First-principles data

With LDA, we obtain for VNi2Si3 in Fmmm (remark: doubtful: it includes the strain energy of another functional's geometry) a formation enthalpy of -0.3 eV/atom.
With RPA@PBEsol, we obtain for tetragonal manganese(II) nitride in #139 (remark: doubtful: it includes the strain energy of another functional's geometry) a formation enthalpy of -0.2 eV/atom. In the lab, it shows a formation enthalpy of -191.63 kJ/mol (298 K).
With PET-OMat-S (machine-learned potential), we obtain for tetragonal Co2NiTi in #123 a formation enthalpy of -0.3 eV/atom.
With mBEEF, we obtain for Mg4Au3Pb in R-3m a formation enthalpy of -0.6 eV/atom.
With MACE-MPA-0 (machine-learned potential), we obtain for KTaSe2 in P63/mmc a formation enthalpy of -0.9 eV/atom.
Calculations on orthorhombic ordered Sn0.5Ge0.5AlP2 in #42 with LDA (remark: doubtful: it includes the strain energy of another functional's geometry) yield a formation enthalpy of -0.2 eV/atom.
Calculations on trigonal Al2MoTi3 in #164 with r2SCAN yield a formation enthalpy of -0.4 eV/atom.
Calculations on tetragonal Ca2Pt4Si3Ta in #115 with rev-vdW-DF2 yield a formation enthalpy of -0.8 eV/atom.
Calculations on rhombohedral CuPSeTe in #160 with PBEsol yield a formation enthalpy of 0.1 eV/atom.
With LDA, we obtain for trigonal CGaTaTi in #164 (remark: doubtful: it includes the strain energy of another functional's geometry) a formation enthalpy of -0.7 eV/atom.
Calculations on orthorhombic Al2In2NP3 in #25 with r2SCAN yield a formation enthalpy of -0.5 eV/atom.
With HSE06, we obtain for orthorhombic Co2Mo3Pt2Ta in #42 a formation enthalpy of -0.1 eV/atom.
With PBEsol, we obtain for rhombohedral CoIrSi2W2 in #166 a formation enthalpy of 0.1 eV/atom.
With optPBE-vdW, we obtain for trigonal NbSe2Te4W2 in #156 a formation enthalpy of -0.3 eV/atom.
Calculations on hexagonal AgAuK2Te2 in #187 with PBEsol yield a formation enthalpy of -0.6 eV/atom.
Calculations on Fe2PtNi4 in Imm2 with PET-OMat-S (machine-learned potential) yield a formation enthalpy of -0.1 eV/atom.
Calculations on rhombohedral GaN4SbSi in #146 with PET-MAD-S 1.6 (machine-learned potential) yield a formation enthalpy of -0.1 eV/atom.
With rev-vdW-DF2, we obtain for orthorhombic NTe in #63 (started as P21/c) (remark: doubtful: two programs disagree under rev-vdW-DF2) a formation enthalpy of 0.8 eV/atom.
Calculations on SrSn2Te3 in P-3m1 with HSE06 yield a formation enthalpy of -0.8 eV/atom.
Calculations on monoclinic Al4AsN3 in #8 with RPA@r2SCAN yield a formation enthalpy of -1.0 eV/atom.
Calculations on orthorhombic AgAu3In3Sb2 in #20 with r2SCAN yield a formation enthalpy of -0.1 eV/atom.
With SCAN+rVV10, we obtain for YbFeIn5 in P4/mmm (remark: not the ground state; doubtful: it includes the strain energy of another functional's geometry) a formation enthalpy of -0.3 eV/atom.
Calculations on hexagonal zirconium monogermanide in #194 with HSE06 (remark: doubtful: it includes the strain energy of another functional's geometry) yield a formation enthalpy of -0.7 eV/atom.
Calculations on Fe2CoPt in I4/mmm with PET-OMat-S (machine-learned potential) yield a formation enthalpy of -0.1 eV/atom.
With PBEsol, we obtain for monoclinic ordered Ba2AlGeAs0.5P0.5 in #6 a formation enthalpy of -0.7 eV/atom.
Calculations on rhombohedral O2PbV in #166 with RPA@r2SCAN yield a formation enthalpy of -1.8 eV/atom.
With SOGGA11, we obtain for UMo6S8 in R-3 (remark: doubtful: it includes the strain energy of another functional's geometry) a formation enthalpy of -0.7 eV/atom.
With r2SCAN, we obtain for trigonal AlHfN3Nb in #156 a formation enthalpy of -1.4 eV/atom.
Calculations on rhombohedral Al2CIn in #166 with vdW-DF3-opt2 (remark: doubtful: it includes the strain energy of another functional's geometry) yield a formation enthalpy of 0.0 eV/atom.
Calculations on LaCu5 in F-43m with SevenNet-0 (machine-learned potential) yield a formation enthalpy of -0.1 eV/atom. Experiment gives LaCu5 (P6/mmm) a formation enthalpy of -75.7 kJ/mol, or -0.131 eV/atom (298 K).
With revTPSS, we obtain for monoclinic ordered Sn0.25Si0.75S2 in #5 (remark: doubtful: it includes the strain energy of another functional's geometry) a formation enthalpy of -0.6 eV/atom.
With vdW-DF2, we obtain for orthorhombic Pb4SeTe4Zn in #44 (remark: doubtful: it includes the strain energy of another functional's geometry) a formation enthalpy of -0.3 eV/atom.